Simulation summary

Calculations on a Ga atom (bonded to 5 O at 1.84 to 2.13 Å) in amorphous InGaZnO4 of low density (5.24 g/cm³) (defect-free, quenched sample 5) with r2SCAN with semicore states (remark: such values missed their lab check; a learned potential made the glass) yield a ⁷¹Ga NMR quadrupolar coupling parameter C_Q of 11.7 MHz.

Calculations on a Ga atom (bonded to 5 O; 3.79 Å from the defect) at an O vacancy (charge +2; the missing O was bonded to 2 In and 1 Ga; nearest metals In at 2.1 Å, Ga at 2.4 Å, In at 2.8 Å, In at 3.1 Å and In at 3.5 Å) in amorphous indium gallium oxide with an atomic In:Ga ratio of 3:1 with LAK on r2SCAN geometries (remark: such values missed their lab check; a learned potential made the glass; includes a lasting rearrangement of the glass) yield a ⁷¹Ga NMR quadrupolar coupling parameter C_Q of 13.3 MHz.

Calculations on a Ga atom (bonded to 4 O; 2.83 Å from the defect) at an O vacancy (charge +2; the missing O was bonded to 3 Ga; nearest metals Ga at 2.5 Å, Ga at 2.6 Å, Ga at 2.8 Å, Zn at 3.5 Å and Ga at 3.6 Å) in amorphous In-Ga-Zn oxide (In:Ga:Zn = 1:2:1) with LAK on r2SCAN geometries (remark: such values missed their lab check; a learned potential made the glass; includes a lasting rearrangement of the glass) yield a ⁷¹Ga NMR quadrupolar coupling parameter C_Q of 33.3 MHz.

Calculations on a Ga atom (bonded to 4 O; 3.68 Å from the defect) at an O vacancy (charge +2; the missing O was bonded to 2 In and 1 Ga; nearest metals In at 2.2 Å, Ga at 2.7 Å, Zn at 2.7 Å, In at 2.7 Å and Zn at 3.0 Å) in amorphous indium gallium zinc oxide with an atomic ratio of In:Ga:Zn = 2:1:1 with r2SCAN (remark: such values missed their lab check; a learned potential made the glass) yield a ⁷¹Ga NMR quadrupolar coupling parameter C_Q of -20.3 MHz and an asymmetry η_Q of the quadrupole coupling tensor of 0.41.